Simulation summary

Crystal & Method & Remark & Result \\
\hline
monolayer ZrNCl/1T-TaSe2 & r2SCAN+rVV10 & - & work of adhesion W_adh for rigid separation 0.242 J m⁻²; monolayer–substrate separation 3.33 Å; contact work function 4.84 eV \\
monolayer SnSe/Ta (111) & r2SCAN+rVV10 & the sheet didn't stay whole & work of adhesion W_adh for rigid separation 4.33 J m⁻²; monolayer–substrate separation 1.48 Å; contact work function 3.88 eV; vacuum level shift on adding the 2D layer 0.587 eV \\
monolayer HfSe2/Sb (0001) & r2SCAN+rVV10 & - & work of adhesion W_adh for rigid separation 0.248 J m⁻²; monolayer–substrate separation 3.40 Å; contact work function 4.34 eV; vacuum level shift on adding the 2D layer 0.614 eV \\
monolayer MoS2/ZrSiTe & r2SCAN+rVV10 & - & work of adhesion W_adh for rigid separation 0.292 J m⁻²; monolayer–substrate separation 3.49 Å; contact work function 4.89 eV; vacuum level shift on adding the 2D layer 0.131 eV \\